Calculated properties

Within DFT (r2SCAN), AcRh2Sn (space group Cmcm) (slab: large) (remark: −0.90 eV on another face) is found to have a H2O adsorption energy using the regularized-restored SCAN (r²SCAN) functional of -0.62 eV. Within DFT (r2SCAN), the (2 1 1) facet of Cu15Sb4SiTe20 (space group No. 82) (slab: large) is found to have a H2O adsorption energy using the regularized-restored SCAN (r²SCAN) functional of -0.51 eV, a NH3 adsorption energy using the regularized-restored SCAN (r²SCAN) functional of -0.81 eV and a r2SCAN adsorption energy difference (H2O minus NH3) of 0.30 eV. The (0001) facet of Ni2Co3Re (space group No. 189) (slab: large) was studied in DFT (r2SCAN), where its H2O adsorption energy using the regularized-restored SCAN (r²SCAN) functional equals -0.75 eV, its NH3 adsorption energy using the regularized-restored SCAN (r²SCAN) functional equals -1.27 eV and its r2SCAN adsorption energy difference (H2O minus NH3) equals 0.53 eV. The (1 1 1) facet of tau-Ni23B6 was studied in DFT (r2SCAN), where its H2O adsorption energy using the regularized-restored SCAN (r²SCAN) functional equals -0.70 eV, its NH3 adsorption energy using the regularized-restored SCAN (r²SCAN) functional equals -1.14 eV and its r2SCAN adsorption energy difference (H2O minus NH3) equals 0.44 eV. The (0 0 1) facet of RuPdSbTe3 (space group No. 4) (slab: large) was studied in DFT (r2SCAN), where its H2O adsorption energy using the regularized-restored SCAN (r²SCAN) functional equals -0.62 eV. Within DFT (r2SCAN), the (0 1 1) facet of Pt6Ni26Ge30BAs (space group No. 6) (slab: large) is found to have a H2O adsorption energy using the regularized-restored SCAN (r²SCAN) functional of -0.54 eV, a NH3 adsorption energy using the regularized-restored SCAN (r²SCAN) functional of -1.30 eV and a r2SCAN adsorption energy difference (H2O minus NH3) of 0.76 eV. The (110) surface of Ni3P (space group I-4) (slab: large) was studied in DFT (r2SCAN), where its H2O adsorption energy using the regularized-restored SCAN (r²SCAN) functional equals -0.55 eV, its NH3 adsorption energy using the regularized-restored SCAN (r²SCAN) functional equals -0.97 eV and its r2SCAN adsorption energy difference (H2O minus NH3) equals 0.42 eV. The (10-10) facet of ReMoB4 (space group No. 187) (slab: large) was studied in DFT (r2SCAN), where its H2O adsorption energy using the regularized-restored SCAN (r²SCAN) functional equals -0.73 eV, its NH3 adsorption energy using the regularized-restored SCAN (r²SCAN) functional equals -1.33 eV and its r2SCAN adsorption energy difference (H2O minus NH3) equals 0.60 eV. The (1 0 2) facet of Pt3Ni (space group No. 123) was studied in DFT (r2SCAN), where its H2O adsorption energy using the regularized-restored SCAN (r²SCAN) functional equals -0.66 eV, its NH3 adsorption energy using the regularized-restored SCAN (r²SCAN) functional equals -1.08 eV and its r2SCAN adsorption energy difference (H2O minus NH3) equals 0.42 eV. Within DFT (r2SCAN), the (0 0 1) facet of Ag2Pd5Mg (space group No. 10) (slab: large) is found to have a H2O adsorption energy using the regularized-restored SCAN (r²SCAN) functional of -0.36 eV, a NH3 adsorption energy using the regularized-restored SCAN (r²SCAN) functional of -0.75 eV and a r2SCAN adsorption energy difference (H2O minus NH3) of 0.39 eV. Within DFT (r2SCAN), the (201) surface of Fe2Co5Si (space group Pbam) is found to have a H2O adsorption energy using the regularized-restored SCAN (r²SCAN) functional of -0.58 eV, a NH3 adsorption energy using the regularized-restored SCAN (r²SCAN) functional of -0.92 eV and a r2SCAN adsorption energy difference (H2O minus NH3) of 0.34 eV. The (1 1 1) facet of Ga3Ni20B6 (space group No. 225) (slab: large) was studied in DFT (r2SCAN), where its H2O adsorption energy using the regularized-restored SCAN (r²SCAN) functional equals -0.70 eV. Within DFT (r2SCAN), the (1 1 1) facet of tau-Sn2Ni21B6 (slab: large) is found to have a H2O adsorption energy using the regularized-restored SCAN (r²SCAN) functional of -0.70 eV and a r2SCAN adsorption energy difference (H2O minus NH3) of 0.37 eV. The (1 0 2) facet of NiCo (space group No. 129) (slab: large) was studied in DFT (r2SCAN), where its H2O adsorption energy using the regularized-restored SCAN (r²SCAN) functional equals -0.46 eV, its NH3 adsorption energy using the regularized-restored SCAN (r²SCAN) functional equals -0.90 eV and its r2SCAN adsorption energy difference (H2O minus NH3) equals 0.43 eV. Within DFT (r2SCAN), the (111) surface of Ni12Ga4B (space group Im-3m) (slab: large) is found to have a H2O adsorption energy using the regularized-restored SCAN (r²SCAN) functional of -0.53 eV, a NH3 adsorption energy using the regularized-restored SCAN (r²SCAN) functional of -1.27 eV and a r2SCAN adsorption energy difference (H2O minus NH3) of 0.75 eV. The (0001) facet of SnAg8Pt7 (space group No. 166) (slab: large) was studied in DFT (r2SCAN), where its H2O adsorption energy using the regularized-restored SCAN (r²SCAN) functional equals -0.43 eV, its NH3 adsorption energy using the regularized-restored SCAN (r²SCAN) functional equals -0.73 eV and its r2SCAN adsorption energy difference (H2O minus NH3) equals 0.31 eV. The (1 0 0) facet of IrNi6O8 (space group No. 225) (slab: large) was studied in DFT (r2SCAN), where its H2O adsorption energy using the regularized-restored SCAN (r²SCAN) functional equals -1.09 eV, its NH3 adsorption energy using the regularized-restored SCAN (r²SCAN) functional equals -1.73 eV and its r2SCAN adsorption energy difference (H2O minus NH3) equals 0.63 eV. Within DFT (r2SCAN), the (1 0 0) facet of MgAs2O5 (space group No. 2) is found to have a H2O adsorption energy using the regularized-restored SCAN (r²SCAN) functional of -1.25 eV. Within DFT (r2SCAN), the (1 1 0) facet of Cu2Pt3B (space group No. 212) (slab: large) is found to have a H2O adsorption energy using the regularized-restored SCAN (r²SCAN) functional of -0.61 eV, a NH3 adsorption energy using the regularized-restored SCAN (r²SCAN) functional of -0.99 eV and a r2SCAN adsorption energy difference (H2O minus NH3) of 0.39 eV. The (1 1 0) facet of C11b MoSi2 (slab: large) was studied in DFT (r2SCAN), where its H2O adsorption energy using the regularized-restored SCAN (r²SCAN) functional equals -0.66 eV, its NH3 adsorption energy using the regularized-restored SCAN (r²SCAN) functional equals -1.06 eV and its r2SCAN adsorption energy difference (H2O minus NH3) equals 0.40 eV. The (1 3 0) facet of Ir3Ni3B5 (space group No. 63) (slab: large) was studied in DFT (r2SCAN), where its H2O adsorption energy using the regularized-restored SCAN (r²SCAN) functional equals -0.64 eV, its NH3 adsorption energy using the regularized-restored SCAN (r²SCAN) functional equals -0.82 eV and its r2SCAN adsorption energy difference (H2O minus NH3) equals 0.18 eV. Cu15Sb4BS20 (space group No. 82) (slab: large) was studied in DFT (r2SCAN), where its H2O adsorption energy using the regularized-restored SCAN (r²SCAN) functional equals -0.41 eV. The (014) surface of IrCu3 (space group Pmmn) (slab: large) was studied in DFT (r2SCAN), where its H2O adsorption energy using the regularized-restored SCAN (r²SCAN) functional equals -0.50 eV, its NH3 adsorption energy using the regularized-restored SCAN (r²SCAN) functional equals -1.06 eV and its r2SCAN adsorption energy difference (H2O minus NH3) equals 0.56 eV. Within DFT (r2SCAN), the (1 1 1) facet of pyrite-type RuO2 is found to have a H2O adsorption energy using the regularized-restored SCAN (r²SCAN) functional of -1.28 eV, a NH3 adsorption energy using the regularized-restored SCAN (r²SCAN) functional of -1.56 eV and a r2SCAN adsorption energy difference (H2O minus NH3) of 0.28 eV. Within DFT (r2SCAN), the (0 1 1) facet of orthorhombic IrSi is found to have a H2O adsorption energy using the regularized-restored SCAN (r²SCAN) functional of -0.75 eV, a NH3 adsorption energy using the regularized-restored SCAN (r²SCAN) functional of -1.25 eV and a r2SCAN adsorption energy difference (H2O minus NH3) of 0.50 eV. The (0001) facet of Cu23O12 (space group No. 164) (slab: large) was studied in DFT (r2SCAN), where its H2O adsorption energy using the regularized-restored SCAN (r²SCAN) functional equals -1.03 eV, its NH3 adsorption energy using the regularized-restored SCAN (r²SCAN) functional equals -1.58 eV and its r2SCAN adsorption energy difference (H2O minus NH3) equals 0.55 eV. Within DFT (r2SCAN), the (0 0 1) facet of Pt7Ni3B (space group No. 38) is found to have a H2O adsorption energy using the regularized-restored SCAN (r²SCAN) functional of -0.43 eV. Within DFT (r2SCAN), the (0 0 1) facet of Pt56IrCo15 (space group No. 12) is found to have a H2O adsorption energy using the regularized-restored SCAN (r²SCAN) functional of -0.61 eV, a NH3 adsorption energy using the regularized-restored SCAN (r²SCAN) functional of -1.00 eV and a r2SCAN adsorption energy difference (H2O minus NH3) of 0.39 eV. The (1 1 1) facet of Co8N (space group No. 225) was studied in DFT (r2SCAN), where its H2O adsorption energy using the regularized-restored SCAN (r²SCAN) functional equals -0.73 eV, its NH3 adsorption energy using the regularized-restored SCAN (r²SCAN) functional equals -1.05 eV and its r2SCAN adsorption energy difference (H2O minus NH3) equals 0.32 eV. Within DFT (r2SCAN), the (0001) facet of Cu16PtTi20P24Te8 (space group No. 164) (slab: large) is found to have a H2O adsorption energy using the regularized-restored SCAN (r²SCAN) functional of -0.40 eV, a NH3 adsorption energy using the regularized-restored SCAN (r²SCAN) functional of -0.85 eV and a r2SCAN adsorption energy difference (H2O minus NH3) of 0.45 eV. The (0001) facet of TiGaTe3Cl (space group No. 164) was studied in DFT (r2SCAN), where its H2O adsorption energy using the regularized-restored SCAN (r²SCAN) functional equals -0.09 eV. Within DFT (r2SCAN), the (11-20) facet of Ni2Co (space group No. 164) (slab: large) is found to have a H2O adsorption energy using the regularized-restored SCAN (r²SCAN) functional of -0.63 eV, a NH3 adsorption energy using the regularized-restored SCAN (r²SCAN) functional of -1.02 eV and a r2SCAN adsorption energy difference (H2O minus NH3) of 0.38 eV.